Computed values

Compound  Symmetry  System  Functional  Result
F  Fmmm  at 6 GPa  HSE06+D3  longest distance from F to its first shell of neighbours 1.385 Å; change in volume -28.95 %
CF5NS2  P-1, triclinic  6 GPa  HSE06+D3  longest distance from F to its first shell of neighbours 1.580 Å; change in volume -23.57 %
CF4 phase II  -  2 GPa  HSE06+D3  longest distance from F to its first shell of neighbours 1.324 Å; change in volume -15.47 %
AsOF  P21, monoclinic  biaxially strained by -0.5% in the (010) plane  rev-vdW-DF2  longest distance from F to its first shell of neighbours 1.826 Å; strain normal to the (010) plane 0.278 %
Rb2AgTlF6  C2/m, monoclinic  -2% axial strain in the [100] direction  HSE06 hybrid DFT  longest distance from F to its first shell of neighbours 2.452 Å; mean transverse strain 0.748 %